Computed values

| formula | space group | case | functional | energy relative to the unstrained cell [meV/atom] | uniaxial stress, positive in tension [GPa] |
|---|---|---|---|---|---|
| Pt$_4$Ni$_2$Ge$_3$ | Amm2, orthorhombic | uniaxial strain ε = -0.5% along [001] | PET-OMat-S (machine-learned potential) | 0.111 | -0.412 |